Cs2HfCl6 (Fm-3m), (111) surface, 11.9 Å film by GGA-PBEsol → surface energy per unit area 0.06 J/m2
corundum-type V₂O₃(0001) (No. 167), 4.8 Å thin film by AM05 (remark: doubtful: it includes the strain energy of another functional's geometry) → surface energy per unit area 1.70 J/m2
TaWN₂(0 1 0) (No. 8), 7.6 Å thin film by PET-OMat-S (machine-learned potential) → surface energy per unit area 1.25 J/m2
ferroelectric NaNO₂(1 0 0), 8.9 Å thin film by LAK (remark: doubtful: it includes the strain energy of another functional's geometry) → surface energy per unit area 0.32 J/m2
MoRu2Al (Fm-3m), (110) surface, 8.6 Å film by GGA-PBEsol → surface energy per unit area 2.42 J/m2
ordered In₀.₅Ga₀.₅As₀.₅Sb₀.₅(11-20) (No. 160), 8.6 Å thin film by PW91 (remark: doubtful: it includes the strain energy of another functional's geometry) → surface energy per unit area 0.27 J/m2
hexagonal close-packed Al(10-10), 9.8 Å thin film by MS2 (remark: doubtful: it includes the strain energy of another functional's geometry) → surface energy per unit area 0.98 J/m2 [lab value: Al (Fm-3m): mean surface energy = 0.98 J/m² (solid-vapor surface)]
NbP(1 1 0) (No. 109), 7.1 Å thin film by PET-MAD-S 1.6 (machine-learned potential) → surface energy per unit area 2.21 J/m2
ordered HgS₀.₅Se₀.₅(11-20) (No. 156), 4.3 Å thin film by PET-OMAD-S (machine-learned potential) → surface energy per unit area 0.14 J/m2
Ir₂Pd₃(0 0 1) (No. 71), 6.8 Å thin film by GGA-PBEsol → surface energy per unit area 2.13 J/m2
Ga3Al2As4Sb (Imm2), (010) surface, 8.3 Å film by GGA-PBE → surface energy per unit area 0.56 J/m2
Ta₂W(1 0 0) (No. 69), 9.7 Å thin film by EAM (force field) → surface energy per unit area 2.52 J/m2
OsRuAl4 (C2/m), (100) surface, 16.7 Å film by GGA-PBEsol → surface energy per unit area 1.96 J/m2
orthorhombic NiGe (Pnma), (100) surface, 5.4 Å film by GGA-PBE → surface energy per unit area 1.56 J/m2
wurtzite AlAs(11-20) (No. 186), 16.2 Å thin film by GGA-PBE → surface energy per unit area 0.64 J/m2
inverse Heusler Mn₂CoAl(1 1 0), 8.0 Å thin film by PBE+D2 (remark: doubtful: it includes the strain energy of another functional's geometry) → surface energy per unit area 3.29 J/m2